Hg₂BiBr (space group R3̄m, rhombohedral) by MACE-MPA-0 (machine-learned potential) (remark: without LO-TO splitting) → highest phonon wavenumber at q = 0 (without LO–TO splitting) 64 cm^-1
RuMn₃O₈ (space group Pm, monoclinic) by MACE-MPA-0 (machine-learned potential) (remark: not the ground state; without LO-TO splitting) → highest phonon wavenumber at q = 0 (without LO–TO splitting) 522 cm^-1